Calculated properties

Au₂AgPSe₄ [#121] by SCAN0 → calculated smallest direct gap 1.181 eV